{"compound": "MgCdZn2Se4", "space_group": "I-4m2", "method": "DFT-PBEsol", "density of states N(E) averaged over approximately E_F ± 0.2 eV [states/eV per atom]": 0.222}
{"compound": "CrIrTiZn", "space_group": "F-43m, no. 216", "system": "-2% uniaxial strain along [001]", "method": "WC", "density of states N(E) averaged over approximately E_F ± 0.2 eV [states/eV per atom]": 0.269, "average band velocity magnitude at E_F [10⁵ m/s]": 2.188, "spin polarisation in the vicinity of the Fermi level [%]": -68.05, "highest spin moment of any atom [μB]": 2.617, "magneto-crystalline anisotropy energy per atom (positive values indicate an easy axis) [meV/atom]": -0.076, "volumetric magnetocrystalline anisotropy K_mc (positive for easy axis, negative for easy plane) [MJ/m³]": -0.884}
{"compound": "BaTiP2", "space_group": "R-3m", "method": "DFT (r2SCAN)", "density of states N(E) averaged over approximately E_F ± 0.2 eV [states/eV per atom]": 0.221, "average band velocity magnitude at E_F [10⁵ m/s]": 4.868}
{"compound": "Ta2V4FeIr", "space_group": "Pm", "system": "+0.5% uniaxial strain along [010]", "method": "optPBE-vdW", "density of states N(E) averaged over approximately E_F ± 0.2 eV [states/eV per atom]": 0.720}
{"compound": "elemental bismuth-I", "method": "DFT-PBEsol", "density of states N(E) averaged over approximately E_F ± 0.2 eV [states/eV per atom]": 0.107}
{"compound": "Al2CuNi3", "space_group": "P3m1, no. 156", "system": "-1.2% biaxial strain in the (11-20) plane", "method": "hybrid DFT (HSE06)", "density of states N(E) averaged over approximately E_F ± 0.2 eV [states/eV per atom]": 0.390, "strain energy per atom [meV/atom]": 2.681, "mean in-plane normal stress in the tension-positive convention [GPa]": -3.027}
{"compound": "HfZr4Zn5", "space_group": "P4/mmm", "system": "+1.6% uniaxial strain along [100]", "method": "DFT (LDA)", "density of states N(E) averaged over approximately E_F ± 0.2 eV [states/eV per atom]": 0.306}
{"compound": "Cu2Se3", "space_group": "Cmcm, no. 63", "system": "+1.6% biaxial strain in the (010) plane", "method": "mBEEF", "density of states N(E) averaged over approximately E_F ± 0.2 eV [states/eV per atom]": 0.485}
{"compound": "CaLaSe2", "space_group": "P4/mmm", "system": "+1.5% biaxial strain in the (001) plane", "method": "HSEsol+SOC", "density of states N(E) averaged over approximately E_F ± 0.2 eV [states/eV per atom]": 0.254, "average band velocity magnitude at E_F [10⁵ m/s]": 8.877, "strain energy per atom [meV/atom]": 6.488, "mean in-plane normal stress in the tension-positive convention [GPa]": 2.500}
{"compound": "Ga2Nb3", "space_group": "P4/mbm, no. 127", "system": "on the lattice of Hf3Ga2", "method": "hybrid DFT (HSE06)", "density of states N(E) averaged over approximately E_F ± 0.2 eV [states/eV per atom]": 0.378}
{"compound": "CuFeNb3", "space_group": "Fmmm, no. 69", "system": "on the lattice of Zr3FeCu", "method": "DFT (r2SCAN)", "density of states N(E) averaged over approximately E_F ± 0.2 eV [states/eV per atom]": 1.172}
{"compound": "LaCuAuSn2", "space_group": "I-4m2", "system": "on the lattice of LaCuAuGe2", "method": "DFT (r2SCAN)", "density of states N(E) averaged over approximately E_F ± 0.2 eV [states/eV per atom]": 0.256}
{"compound": "PtPdSi2", "space_group": "P21/m", "system": "+3.6% biaxial strain in the (010) plane, other dimensions held", "method": "optB88-vdW", "density of states N(E) averaged over approximately E_F ± 0.2 eV [states/eV per atom]": 0.286, "strain energy per atom [meV/atom]": 37.47, "mean in-plane normal stress in the tension-positive convention [GPa]": 9.695}
{"compound": "BaBiF6", "space_group": "C2/m, no. 12", "system": "on the lattice of CaBiF6", "method": "MS-PBEl", "density of states N(E) averaged over approximately E_F ± 0.2 eV [states/eV per atom]": 0.534}
{"compound": "corundum-type V2O3", "space_group": "R-3c", "system": "+2.25% shear strain between [0001] and [11-20]", "method": "DFT (r2SCAN)", "density of states N(E) averaged over approximately E_F ± 0.2 eV [states/eV per atom]": 0.502, "spin polarisation in the vicinity of the Fermi level [%]": 100, "highest spin moment of any atom [μB]": 1.905, "strain energy per atom [meV/atom]": 1.269, "shear stress τ [GPa]": 1.890, "measured": "unstrained V2O3 (R-3c): ordered moment 1.2 μB (for V)"}
{"compound": "Ba2CaNbS6", "space_group": "C2/m", "method": "vdW-DF", "density of states N(E) averaged over approximately E_F ± 0.2 eV [states/eV per atom]": 0.827}